Computed values

crystal; space group; system; method; remark; highest zone-center phonon frequency [cm⁻¹]
NbSi₂ (niobium silicide); Cmcm; -; r²SCAN; without LO-TO splitting; 449
ordered Mg₀.₅Hg₀.₅Te; P4̄m2; biaxial ε_∥ = -0.5%, (001) plane; HSE; without LO-TO splitting; 253
Li₄AgAu₃Se₄ (lithium silver gold selenide); C2/m; -; GGA-PBEsol; without LO-TO splitting; 363
Ta7Ir; I4/mmm; -; HSE; without LO-TO splitting; 196
Al₆PAs₅; C222; biaxial ε_∥ = -1.5%, (001) plane; r²SCAN; without LO-TO splitting; 429
NaAuSnSe₂ (sodium gold tin selenide); P2/c; -; r²SCAN; without LO-TO splitting; 240
Fr₂MoAgBr₆ (francium molybdenum silver bromide); Fm3̄m; -; r²SCAN; without LO-TO splitting; 204
ordered TiSnTe₁.₅S₀.₅Se₂; P1; shear strain of +2.4% between the [010] and [001] directions; HSE; without LO-TO splitting; 412